D019 Ti3Ga by DFT (PBEsol) -> lowest optical phonon frequency at Γ (imaginary shown as negative) 131.8 cm⁻¹
Pt3Zn3AlPb (Amm2, no. 38) by MACE-MPA-0 (machine-learned potential) (remark: doubtful: it relaxed to a cell whose proportions differ from the given one's by over 8%) -> lowest optical phonon frequency at Γ (imaginary shown as negative) 30.79 cm⁻¹